Computed values

Calculations on wurtzite AlN with Sc on 16.7% of the cation sites, with the dopants confined to every second basal plane (stress-free, Al40Sc8N48 cell, single domain) with LDA yield an elastic stiffness coefficient c11 (Voigt notation) of 346 GPa, an elastic stiffness coefficient c12 (Voigt notation) of 147 GPa, an elastic stiffness coefficient c13 (Voigt notation) of 129 GPa, an elastic stiffness coefficient c33 (Voigt notation) of 284 GPa and an elastic stiffness coefficient c44 (Voigt notation) of 102 GPa.
With LDA, we obtain for vacancy-compensated Ba-doped Pca2₁ Hf₀.₅Zr₀.₅O₂, Ba on 3.12% of cation sites and vacancies on 1.56% of O sites ((111) film with εxx = εyy = 0% in the film plane, one quasirandom Zr₁₆Hf₁₅BaO₆₃ supercell, monodomain, index 1 for the long axis, index 3 for the polarization direction relative to fluorite) (remark: not checked against measurements) an elastic stiffness coefficient c11 (Voigt notation) of 394 GPa, an elastic stiffness coefficient c22 (Voigt notation) of 368 GPa, an elastic stiffness coefficient c33 (Voigt notation) of 362 GPa, an elastic stiffness coefficient c23 (Voigt notation) of 123 GPa, an elastic stiffness coefficient c13 (Voigt notation) of 125 GPa and an elastic stiffness coefficient c12 (Voigt notation) of 155 GPa.
Calculations on wurtzite GaN co-doped with Mg (16.7% of cation sites) and Ti (16.7% of cation sites) (fully relaxed, single Ga₃₂Mg₈Ti₈N₄₈ SQS, single domain) with HSE (remark: not checked against measurements) yield an elastic stiffness coefficient c11 (Voigt notation) of 308 GPa, an elastic stiffness coefficient c12 (Voigt notation) of 131 GPa, an elastic stiffness coefficient c13 (Voigt notation) of 108 GPa, an elastic stiffness coefficient c33 (Voigt notation) of 292 GPa and an elastic stiffness coefficient c44 (Voigt notation) of 84 GPa.
With r²SCAN, we obtain for wurtzite AlN co-doped with Zn (8.33% of cation sites) and Ti (8.33% of cation sites) (fully relaxed, single Al₄₀Zn₄Ti₄N₄₈ SQS, single domain) (remark: not checked against measurements) an elastic stiffness coefficient c11 (Voigt notation) of 372 GPa, an elastic stiffness coefficient c12 (Voigt notation) of 142 GPa, an elastic stiffness coefficient c13 (Voigt notation) of 114 GPa, an elastic stiffness coefficient c33 (Voigt notation) of 331 GPa and an elastic stiffness coefficient c44 (Voigt notation) of 110 GPa.
With r²SCAN, we obtain for polar orthorhombic (Pca21) Hf0.5Zr0.5O2 (stress-free, one quasi-random Hf16Zr16O64 cell, single domain, axis 1 the long one and 3 along the polarization as counted from fluorite) (remark: not checked against measurements) an elastic stiffness coefficient c11 (Voigt notation) of 373 GPa, an elastic stiffness coefficient c22 (Voigt notation) of 403 GPa, an elastic stiffness coefficient c33 (Voigt notation) of 395 GPa, an elastic stiffness coefficient c23 (Voigt notation) of 130 GPa, an elastic stiffness coefficient c13 (Voigt notation) of 108 GPa and an elastic stiffness coefficient c12 (Voigt notation) of 143 GPa.
With r²SCAN, we obtain for HfO₂ (Pca2₁) ((011)-oriented film, ε = -2% (biaxial), monodomain, x1 along the long cell axis, x3 along P referenced to fluorite) (remark: not checked against measurements) an elastic stiffness coefficient c11 (Voigt notation) of 460 GPa, an elastic stiffness coefficient c22 (Voigt notation) of 451 GPa, an elastic stiffness coefficient c33 (Voigt notation) of 430 GPa, an elastic stiffness coefficient c23 (Voigt notation) of 151 GPa, an elastic stiffness coefficient c13 (Voigt notation) of 143 GPa and an elastic stiffness coefficient c12 (Voigt notation) of 185 GPa.
With r²SCAN, we obtain for wurtzite GaN with Mg on 18.8% of the cation sites and compensating vacancies on 6.25% of the N sites (fully relaxed, single Ga₃₉Mg₉N₄₅ SQS, single domain) (remark: not checked against measurements) an elastic stiffness coefficient c11 (Voigt notation) of 264 GPa, an elastic stiffness coefficient c12 (Voigt notation) of 108 GPa, an elastic stiffness coefficient c13 (Voigt notation) of 83 GPa, an elastic stiffness coefficient c33 (Voigt notation) of 294 GPa and an elastic stiffness coefficient c44 (Voigt notation) of 73 GPa.
Calculations on polar orthorhombic (Pca21) ZrO2 with Al on 12.5% of the cation sites, Ge on 6.25% of the cation sites and compensating vacancies on 3.12% of the O sites (stress-free, one quasi-random Zr26Al4Ge2O62 cell, single domain, axis 1 the long one and 3 along the polarization as counted from fluorite) with HSE (remark: not checked against measurements; the polar phase is strongly distorted) yield an elastic stiffness coefficient c11 (Voigt notation) of 205 GPa, an elastic stiffness coefficient c22 (Voigt notation) of 334 GPa, an elastic stiffness coefficient c33 (Voigt notation) of 284 GPa, an elastic stiffness coefficient c23 (Voigt notation) of 109 GPa, an elastic stiffness coefficient c13 (Voigt notation) of 30 GPa and an elastic stiffness coefficient c12 (Voigt notation) of 92 GPa.
With GGA-PBEsol, we obtain for wurtzite AlN with Sc on 16.7% of the cation sites (stress-free, one quasi-random Al40Sc8N48 cell, single domain) an elastic stiffness coefficient c11 (Voigt notation) of 330 GPa, an elastic stiffness coefficient c12 (Voigt notation) of 143 GPa, an elastic stiffness coefficient c13 (Voigt notation) of 124 GPa, an elastic stiffness coefficient c33 (Voigt notation) of 260 GPa and an elastic stiffness coefficient c44 (Voigt notation) of 102 GPa.
With r²SCAN+rVV10, we obtain for wurtzite AlN with B on 4.17% of the cation sites and Gd on 4.17% of the cation sites (stress-free, one quasi-random Al44B2Gd2N48 cell, single domain) (remark: not checked against measurements) an elastic stiffness coefficient c11 (Voigt notation) of 380 GPa, an elastic stiffness coefficient c12 (Voigt notation) of 140 GPa, an elastic stiffness coefficient c13 (Voigt notation) of 114 GPa, an elastic stiffness coefficient c33 (Voigt notation) of 368 GPa and an elastic stiffness coefficient c44 (Voigt notation) of 112 GPa.
Calculations on polar orthorhombic (Pca21) Hf0.5Zr0.5O2 with Sr on 6.25% of the cation sites and compensating vacancies on 3.12% of the O sites ((111) film at -2% biaxial strain, one quasi-random Hf15Zr15Sr2O62 cell, single domain, axis 1 the long one and 3 along the polarization as counted from fluorite) with LDA (remark: not checked against measurements) yield an elastic stiffness coefficient c11 (Voigt notation) of 388 GPa, an elastic stiffness coefficient c22 (Voigt notation) of 378 GPa, an elastic stiffness coefficient c33 (Voigt notation) of 375 GPa, an elastic stiffness coefficient c23 (Voigt notation) of 135 GPa, an elastic stiffness coefficient c13 (Voigt notation) of 149 GPa and an elastic stiffness coefficient c12 (Voigt notation) of 175 GPa.
Calculations on wurtzite AlN with Mg on 12.5% of the cation sites and Si on 12.5% of the cation sites (stress-free, one quasi-random Al36Mg6Si6N48 cell, single domain) with r²SCAN+rVV10 (remark: not checked against measurements) yield an elastic stiffness coefficient c11 (Voigt notation) of 381 GPa, an elastic stiffness coefficient c12 (Voigt notation) of 135 GPa, an elastic stiffness coefficient c13 (Voigt notation) of 106 GPa, an elastic stiffness coefficient c33 (Voigt notation) of 353 GPa and an elastic stiffness coefficient c44 (Voigt notation) of 115 GPa.
Calculations on wurtzite AlN with 16.7% Gd on the cation sublattice ((0001) film, +3% epitaxial strain, one Al₄₀Gd₈N₄₈ SQS supercell, single-domain state) with GGA-PBEsol (remark: not checked against measurements) yield an elastic stiffness coefficient c11 (Voigt notation) of 261 GPa, an elastic stiffness coefficient c12 (Voigt notation) of 104 GPa, an elastic stiffness coefficient c13 (Voigt notation) of 107 GPa, an elastic stiffness coefficient c33 (Voigt notation) of 226 GPa and an elastic stiffness coefficient c44 (Voigt notation) of 98 GPa.
With HSE, we obtain for wurtzite Al0.75Sc0.25N with Si on 8.33% of the cation sites and C on 8.33% of the anion sites (stress-free, one quasi-random Al32Sc12Si4C4N44 cell, single domain) (remark: not checked against measurements) an elastic stiffness coefficient c11 (Voigt notation) of 337 GPa, an elastic stiffness coefficient c12 (Voigt notation) of 152 GPa, an elastic stiffness coefficient c13 (Voigt notation) of 128 GPa, an elastic stiffness coefficient c33 (Voigt notation) of 242 GPa and an elastic stiffness coefficient c44 (Voigt notation) of 112 GPa.
With LDA, we obtain for wurtzite GaN with 8.33% B on the cation sublattice ((0001) film, +2% epitaxial strain, one Ga₄₄B₄N₄₈ SQS supercell, single-domain state) (remark: not checked against measurements) an elastic stiffness coefficient c11 (Voigt notation) of 347 GPa, an elastic stiffness coefficient c12 (Voigt notation) of 110 GPa, an elastic stiffness coefficient c13 (Voigt notation) of 96 GPa, an elastic stiffness coefficient c33 (Voigt notation) of 387 GPa and an elastic stiffness coefficient c44 (Voigt notation) of 105 GPa.
Calculations on wurtzite AlN co-doped with Mg (6.25% of cation sites) and W (2.08% of cation sites) (fully relaxed, single Al₄₄Mg₃WN₄₈ SQS, single domain) with GGA-PBEsol (remark: not checked against measurements) yield an elastic stiffness coefficient c11 (Voigt notation) of 354 GPa, an elastic stiffness coefficient c12 (Voigt notation) of 133 GPa, an elastic stiffness coefficient c13 (Voigt notation) of 107 GPa, an elastic stiffness coefficient c33 (Voigt notation) of 308 GPa and an elastic stiffness coefficient c44 (Voigt notation) of 105 GPa.